- gas-phase dissociative ionization e⁻ + SnEt4 → SnEt3⁺ + C2H5 + 2 e⁻: PBE0-D3(BJ)//ωB97X-D3(BJ) (remark: not checked against measurements) thermochemical threshold energy at 0 K 8.72 eV
- electron-attachment-induced cleavage of vapor-phase AlHI into neutral AlH and the atomic iodine anion: r2SCAN-D4//ωB97X-D3(BJ) (remark: not checked against measurements) thermochemical threshold energy at 0 K -0.45 eV
- the gas-phase dissociative ionization e⁻ + GaF2(NH2) → GaF2 + NH2⁺ + 2 e⁻: B2GP-PLYP-D3(BJ)//ωB97X-D3(BJ) (remark: not checked against measurements) thermochemical threshold energy at 0 K 14.80 eV
- gas-phase ion-pair formation e⁻ + GaMe3(NHMe2) → GaMe3⁻ + HNMe2⁺ + e⁻: PBE0-D3(BJ)//ωB97X-D3(BJ) (remark: not checked against measurements) thermochemical threshold energy at 0 K 9.00 eV
- the gas-phase dissociative electron attachment e⁻ + AlMe2(OH) → AlMe(OH) + CH3⁻: CCSD(T)//ωB97X-D3(BJ) (remark: not checked against measurements) thermochemical threshold energy at 0 K 3.47 eV
- gas-phase ion-pair formation e⁻ + IrCp(CO)(NCMe) → Ir(CO)(NCMe)⁺ + Cp⁻ + e⁻, NCMe: acetonitrile: ωB97M-V//ωB97X-D3(BJ) (remark: not checked against measurements) thermochemical threshold energy at 0 K 8.36 eV
- ion-pair production in the gas phase (e + Ru(CO)2(PF3) → Ru(CO)2⁺ + PF3⁻ + e): PBE0-D3(BJ)//ωB97X-D3(BJ) (remark: not checked against measurements) thermochemical threshold energy at 0 K 9.29 eV
- gas-phase dipolar dissociation e⁻ + CoCl(CO)2 → CoCl(CO)⁻ + CO⁺ + e⁻: B2GP-PLYP-D3(BJ)//ωB97X-D3(BJ) (remark: not checked against measurements) thermochemical threshold energy at 0 K 13.71 eV
- gas-phase dissociative ionization e⁻ + tBu-dad → (CH3)2CNCHCHNC(CH3)3⁺ (rearranged) + CH3 + 2 e⁻, parent molecule: 1,4-di-tert-butyl-1,4-diazabutadiene: B2GP-PLYP-D3(BJ)//ωB97X-D3(BJ) (remark: this method's mean absolute error is over its lab check's limit) thermochemical threshold energy at 0 K 8.13 eV
- gas-phase dissociative electron attachment e⁻ + MeNHNH2 → NH2NHCH2 + H⁻, parent molecule: methylhydrazine: PBE0-D3(BJ)//ωB97X-D3(BJ) (remark: not checked against measurements) thermochemical threshold energy at 0 K 3.16 eV
- dissociative attachment of a free electron to GeBr4 (gas phase, products GeBr3⁻ and Br): PBE0-D3(BJ)//ωB97X-D3(BJ) (remark: not checked against measurements) thermochemical threshold energy at 0 K -0.71 eV
- dissociative electron attachment to gas-phase Ni(PF3)4 producing Ni(PF3)3⁻ and PF3: PBE0-D3(BJ)//ωB97X-D3(BJ) (remark: not checked against measurements) thermochemical threshold energy at 0 K -0.18 eV
- the gas-phase ion-pair formation e⁻ + SbH2Br → SbHBr⁺ + H⁻ + e⁻: B2GP-PLYP-D3(BJ)//ωB97X-D3(BJ) (remark: not checked against measurements) thermochemical threshold energy at 0 K 10.36 eV
- dissociative ionization of gaseous SnF(OH)3 by electron impact to give SnF(OH)2 + OH⁺ + 2 e⁻: r2SCAN-D4//ωB97X-D3(BJ) (remark: not checked against measurements) thermochemical threshold energy at 0 K 16.50 eV
- gas-phase dissociative ionization e⁻ + Ru(allyl)Br(CO)2 → Ru(allyl)(CO)2⁺ + Br + 2 e⁻: r2SCAN-D4//ωB97X-D3(BJ) (remark: not checked against measurements) thermochemical threshold energy at 0 K 10.10 eV
- gas-phase ion-pair formation e⁻ + ZnMe(OCH2CF3) → Zn(OCH2CF3)⁻ + CH3⁺ + e⁻: PBE0-D3(BJ)//ωB97X-D3(BJ) (remark: not checked against measurements) thermochemical threshold energy at 0 K 11.11 eV